{"formula": "Cd2Hg5I10Se2", "sg": "Amm2", "xc": "DFT (PBE)", "crystallographic density Dx [g cm⁻³]": 3.10, "signed distance to the hull of all other phases (positive above) [meV/atom]": 34, "E_coh [eV per atom]": 1.46}
{"formula": "La2CuO3F2", "sg": "Cccm", "xc": "DFT (r2SCAN)", "crystallographic density Dx [g cm⁻³]": 6.72, "signed distance to the hull of all other phases (positive above) [meV/atom]": 99, "E_coh [eV per atom]": 5.97}
{"formula": "AuBaRh3Sr", "sg": "R3m", "xc": "DFT (r2SCAN)", "crystallographic density Dx [g cm⁻³]": 9.90, "signed distance to the hull of all other phases (positive above) [meV/atom]": 45, "E_coh [eV per atom]": 4.29, "DOS at the Fermi level [per eV per atom]": 0.47}
{"formula": "Cl3CsSc", "sg": "P63/mmc", "xc": "DFT (r2SCAN)", "crystallographic density Dx [g cm⁻³]": 3.32, "signed distance to the hull of all other phases (positive above) [meV/atom]": 27, "E_coh [eV per atom]": 4.00}
{"formula": "CrO7SbSr3", "sg": "I4mm", "xc": "r²SCAN+U", "crystallographic density Dx [g cm⁻³]": 5.65, "signed distance to the hull of all other phases (positive above) [meV/atom]": 22}
{"formula": "BaCdS2", "sg": "Pnma", "xc": "r²SCAN+rVV10", "crystallographic density Dx [g cm⁻³]": 4.95, "signed distance to the hull of all other phases (positive above) [meV/atom]": 12, "E_coh [eV per atom]": 4.06}
{"formula": "Co2Cs2O5", "sg": "R-3", "xc": "DFT (r2SCAN)", "crystallographic density Dx [g cm⁻³]": 3.74, "E_coh [eV per atom]": 4.11}
{"formula": "Cl2Li5N", "sg": "R-3m", "xc": "DFT (r2SCAN)", "crystallographic density Dx [g cm⁻³]": 1.84, "signed distance to the hull of all other phases (positive above) [meV/atom]": 0, "E_coh [eV per atom]": 3.18}